## Cs2SbICl5 (No. 123)
HSEsol results
magnetic moment: 0.00 μB per atom

## Sc3BeC2H2F (No. 186)
r²SCAN results
magnetic moment: 0.00 μB per atom

## BiHg3SeS3Br (No. 198)
r²SCAN+rVV10 results
magnetic moment: 0.00 μB per atom

## Mn3PtGa2 (No. 187)
r²SCAN results
magnetic moment: 0.00 μB per atom

## VCoB4 (No. 166)
r²SCAN results
magnetic moment: 0.00 μB per atom

## MoNi4P (No. 12)
r²SCAN results
magnetic moment: 0.00 μB per atom

## V2AuGe (I-4m2)
r²SCAN results
magnetic moment: 0.09 μB per atom

## BiTi2O5 (No. 11)
r²SCAN+U+rVV10 results
magnetic moment: 0.00 μB per atom

## Mn3Fe4Pd (No. 69)
r²SCAN results
magnetic moment: 2.84 μB per atom

## CuMoN2 (P63/mmc)
r²SCAN results
magnetic moment: 0.17 μB per atom

## Tl4Ca3O9 (Cm)
r²SCAN results
magnetic moment: 0.00 μB per atom

## LiAlCr4S8 (No. 216)
r²SCAN results
magnetic moment: 0.00 μB per atom

## BaSiH6 (No. 166)
r²SCAN results
magnetic moment: 0.00 μB per atom

## Na2FeN2 (No. 72)
GGA-PBEsol results
magnetic moment: 0.00 μB per atom

## VFeAu (No. 129)
GGA-PBEsol results
magnetic moment: 0.00 μB per atom

## InWO3 (No. 107)
r²SCAN results
magnetic moment: 0.00 μB per atom

## Co3MnSe4 (No. 121)
r²SCAN+rVV10 results
magnetic moment: 0.25 μB per atom

## MgZrTe3 (No. 62)
r²SCAN+rVV10 results
magnetic moment: 0.00 μB per atom

## Zr2WSe7 (No. 6)
r²SCAN+rVV10 results
magnetic moment: 0.00 μB per atom

## VWSiO5 (No. 15)
HSE results
magnetic moment: 0.12 μB per atom

## Ba4Sb2O9 (C2/c)
r²SCAN results
magnetic moment: 0.00 μB per atom

## Y3Rh2Sb3 (I4/mmm)
r²SCAN results
magnetic moment: 0.00 μB per atom

## Hf4Pd (I4/mmm)
GGA-PBEsol results
magnetic moment: 0.00 μB per atom

## Au2Al3Si5 (No. 121)
r²SCAN results
magnetic moment: 0.00 μB per atom